Computed values

| Crystal | Symmetry | Case | Method | Remark | Result |
|---|---|---|---|---|---|
| gas-phase dissociative ionization e⁻ + BMe(OH)2 → B(OH)2 + CH3⁺ + 2 e⁻ | - | - | r2SCAN-D4//ωB97X-D3(BJ) | not checked against measurements | thermochemical threshold energy at 0 K 14.30 eV |
| Si-O hydrolysis in Si(NH2)2(OH)-OSiH3 (SiON cluster model, aqueous, H3PO4-assisted) | - | 3 further explicit waters, etchant at 1 mol/L, associative path | PBE0-D3(BJ)/SMD//B3LYP-D4 | this method missed its lab check | Gibbs energy of the fourth intermediate relative to the separated reactants (adduct, 25 °C) -49.6 kJ/mol; Gibbs energy of the fifth transition state relative to the separated reactants (Si-O breaks, 25 °C) -18.7 kJ/mol; Gibbs energy of the fifth intermediate relative to the separated reactants (adduct, 25 °C) -55.5 kJ/mol; Gibbs energy of the sixth transition state relative to the separated reactants (Si-O forms, 25 °C) -4.6 kJ/mol; Gibbs energy of the sixth intermediate relative to the separated reactants (adduct, 25 °C) -38.1 kJ/mol; Gibbs energy of the seventh intermediate relative to the separated reactants (adduct, 25 °C) -26.9 kJ/mol |
| gas-phase dissociative ionization e⁻ + ZnMe(nPr) → Zn(nPr)⁺ + CH3 + 2 e⁻ | - | - | B2GP-PLYP-D3(BJ)//ωB97X-D3(BJ) | not checked against measurements | thermochemical threshold energy at 0 K 9.80 eV |
| the aqueous conversion of [Sr(C4H4O6)(H2O)7] (capped square antiprismatic, singlet, ligand bound by 2 carboxyl O, protonated at alcohol O ×2) to [Sr(C4H4O6)(H2O)6] (dodecahedral, singlet, ligand bound by 2 carboxyl O, protonated at alcohol O ×2) | - | balanced by liquid water; ligand, in any protonation state: L-tartrate | r2SCAN-D4/SMD//B3LYP-D4 with no outer waters | not checked against measurements | standard Gibbs energy change at 25 °C -9.2 kJ/mol |
| shorted metal-ferroelectric-metal structure of Pca2_1 Hf0.5Zr0.5O2(001) with Mo(110) as top and bottom electrodes | - | 8 cation planes thick, ordered alloy, bcc Mo strained to fit the film, abrupt single-domain model, polarization counted from cubic fluorite, with 1/2 O added for each outermost cation at its top interface, polarized away from the top interface, at the interface that the polarization points toward | r2SCAN+rVV10 | not checked against measurements; the film reconstructed here | distance from the film's outermost cations to the electrode's first plane 2.56 Å; buckling of the electrode's first plane 0.31 Å; Bader charge of the nearer half of the electrode 0.36 e/nm²; mean Bader charge of the film's outermost O -1.26 e; greatest height of the film's O beyond its outermost cations 1.08 Å |
| zircon (ZrSiO4) | - | N atom occupying an O lattice site (NO), in its lowest form at each charge | DD-r2SCAN | not checked against measurements | relaxation volume (charge -1, Fermi level at the valence band top) 3.3 Å³; relaxation volume (charge -1, Fermi level at the conduction band bottom) -1.0 Å³; slope of the formation energy with tensile biaxial strain in the (001) plane (charge -1, Fermi level at the valence band top) -45 meV/%; slope of the formation energy with tensile strain under uniaxial stress along [100] (charge -1, Fermi level at the valence band top, minimum over orientations) -22 meV/%; slope of the formation energy with tensile strain under uniaxial stress along [100] (charge -1, Fermi level at the valence band top, maximum over orientations) -20 meV/% |
| reaction Hhfac* → hfac* + H* on Cu(111) | - | Hhfac: hexafluoroacetylacetone (enol), hfac: hexafluoroacetylacetonate | harmonic transition-state theory on RPBE//rev-vdW-DF2 | the reactant is unbound in this method, so this means little | log10 of the forward rate constant in s⁻¹ (200 °C) 3.7; log10 of the forward rate constant in s⁻¹ (300 °C) 5.4; log10 of the forward rate constant in s⁻¹ (400 °C) 6.6 |
| single hydrogen atom on a perfect, unsupported monolayer of hexagonal BN | - | where it lands | r2SCAN+rVV10 | within the noise | harmonic wavenumber of the guest with the sheet held still (highest mode) 171 cm-1; harmonic wavenumber of the guest with the sheet held still (2nd highest mode, negative if imaginary) -119 cm-1 |
| otherwise H-covered 4H-SiC(000-1) with bilayer steps | - | reaction C2H2(g) → C2H2* (addition to dangling bonds; one C atom bonds to each site) at an atom of a step's edge and a top atom bonded to it (bare Si and bare C), 2.62 nm² cell | HSE06-D3(BJ)//r2SCAN+rVV10 | not checked against measurements | adsorption energy before reaction (negative if bound) -0.46 eV; reaction energy (from the separated reactants to the product) -3.02 eV |
| interface between fcc Rh(111) and WSi2(110) (space group C11b) | - | listed from the bottom up, matched at 3:1 surface cells, strained by up to 1.7%, close-packed rows parallel | PBEsol + Landauer transport | the same calculation in r2SCAN missed its lab check on sharp joins of pure metals; an idealized interface; sensitive to the cell, as the crystal has few channels | specific resistance 9.95 fΩ m²; mean electron reflection probability (incident from the lower Rh) 96.8 %; mean electron reflection probability (incident from the upper WSi2) 48.6 %; Landauer conductance per area 0.07307 ×10¹⁵ S/m² |
| monoclinic HfO2 | P21/c | vacancy of O, on the O site with 4 Hf neighbours at a mean 2.20 Å, net spin 1 μB at charge -1 and 2 μB at charge -2 | r2SCAN | the spin is unsure; one charge would lose its carrier to a band; such values missed their lab check | relaxation energy (charge -1, from the geometry of charge -2) 0.59 eV; Huang Rhys factor (charge -1, from the geometry of charge -2) 15; effective phonon energy (charge -1, along the -1/-2 configuration coordinate) 26 meV; effective phonon energy (charge -2, along the -1/-2 configuration coordinate) 23 meV |
| gas-phase dissociative electron attachment e⁻ + SiF(OMe)3 → SiF(OMe)2 + OCH3⁻ | - | - | ωB97M-V//ωB97X-D3(BJ) | not checked against measurements | thermochemical threshold energy at 0 K 3.89 eV |
| gas-phase reaction InCl2Br → InCl2 + Br | - | - | a collision-limit estimate on PBE0-D3(BJ) | not checked against measurements | log10 of an upper bound on the high-pressure rate constant in s⁻¹ (200 °C) -16.9; log10 of an upper bound on the high-pressure rate constant in s⁻¹ (300 °C) -11.1; log10 of an upper bound on the high-pressure rate constant in s⁻¹ (400 °C) -7.0 |
| amorphous SiO2 surface with an OH density of 4.1 nm⁻² | - | reaction Ru(C6H6)(chd) → Ru(C6H6)* + chd (Ru(C6H6)(chd) = (benzene)(1,3-cyclohexadiene)ruthenium) at a full inhibitor layer of acetic acid (bound by AcOH + OH* → C2H3O2* + H2O; 3.4 per nm²), 1.45 nm² cell | HSE06-D3(BJ)//r2SCAN+rVV10 | not checked against measurements; from a constrained structure, not a true saddle; one patch of a glass that a learned potential made; the constraint may raise the top; the products lie above the transition state; the slab has a lower form | transition-state energy (relative to the separated reactants) 2.50 eV; shift of the transition-state energy by the inhibitor (inhibited less uninhibited surface, each at its best site) 1.78 eV |
| hafnon (hafnium(IV) silicate) | - | vacancy–H defect pair (Vac_Si–H_i), charge -3, atom: Hf with 8 O at 2.01 to 2.59 Å, 2.7 Å from the defect | HSE06 ΔSCF on r2SCAN geometries | such values missed their lab check, which had only other elements; the frozen core may make Hf's shifts 10 to 20% too large | core-level Hf 4f binding-energy shift (relative to the perfect crystal) -1.73 eV |
| Ru⁻ + O2CH channel in DEA to Ru(O2CH) in the gas phase | - | - | PBE0-D3(BJ)//ωB97X-D3(BJ) | not checked against measurements; an atom's spin-orbit lowering may be too small | thermochemical threshold energy at 0 K 2.78 eV |
| breakdown of Al(CH2CHCH2)(CH3)2 already adsorbed on Al/Co-terminated CoAl(110) into Al(CH2CHCH2)(CH3)* and CH3* | - | - | harmonic transition-state theory on RPBE//rev-vdW-DF2 | the path may not begin at the reactant's pose | log10 of the backward rate constant in s⁻¹ (300 °C, per site at unit coverages) 5.1; log10 of the reaction probability per collision from the gas (300 °C) -0.5 |
| rock-salt MgO | - | (111) film at -2% biaxial strain, space group R-3m | r2SCAN+rVV10 | not checked against measurements | mean bond length of Mg 2.071 Å; shortest bond of Mg 2.071 Å; effective coordination number of Mg 6; largest displacement of Mg from its ideal site 0.00 Å; largest displacement of O from its ideal site 0.00 Å |
| 5-layer stack of WS2 in AbA BcB CaC AbA BaB stacking | - | sites lettered from the bottom, anions in capitals | HSE06 on r2SCAN+rVV10 geometries | not checked against measurements | calculated band gap 1.62 eV |
| gallium monophosphide (GaP) | - | F at an interstitial site (F_i) | r2SCAN | - | distance from the F atom to its nearest neighbour, P (charge +1) 1.74 Å |
| a free-standing (10-10) film of 6 cation layers cut from wurtzite (P63mc) ZnO | - | 2×1 cell, with 1 H2O taken up on each face per 34 Å² cell | one-shot HSE06 on r2SCAN+rVV10 orbitals and geometries | the same calculation in r2SCAN+rVV10 missed its lab check | surface energy (mean of both faces, relative to the crystal and free H2O at 0 K) 0.45 J/m2; energy change from the bare film (per H2O taken up, negative if favorable) -1.167 eV |
| melt-quenched amorphous InGaZnO4 (quench rate 3 K/ps) | - | O atom (bonded to 1 In, 1 Ga and 1 Zn; 2.95 Å from the defect) at interstitial H (charge -1; as H on metal; nearest metals Zn at 1.5 Å, Ga at 2.5 Å, Ga at 2.7 Å, In at 2.9 Å and Ga at 3.0 Å) | HSE06 on r2SCAN geometries | such values missed their lab check; a learned potential made the glass; usually not the lowest form at this charge; includes a lasting rearrangement of the glass | quadrupole coupling C_Q of ¹⁷O 5.51 MHz |
| titanium(IV) carbide (TiC) | Fm-3m, #225 | B bound to the Ti vacancy, B next to 4 C, host C displaced off the lattice sites | r2SCAN+rVV10 on rescaled r2SCAN geometries | not checked against measurements; the lone vacancy reconstructs, with host C displaced off the lattice sites | binding energy of interstitial B to the vacancy (positive if they attract, without zero-point energy) 3.18 eV; binding energy of interstitial B to the vacancy (positive if they attract, with zero-point energy from r2SCAN) 3.19 eV |
| the reaction P2* → 2 P* on Al/Sc-terminated Al3Sc(111) | - | - | rev-vdW-DF2 | this method missed its lab check | activation barrier from the adsorbed reactant 0.43 eV |